Task: estimate the PET-OMat-S (machine-learned potential) result for ordered Cd₀.₆Hg₀.₄Se₀.₆Te₀.₄ (No. 8).
Answer: E_form -0.4 eV/atom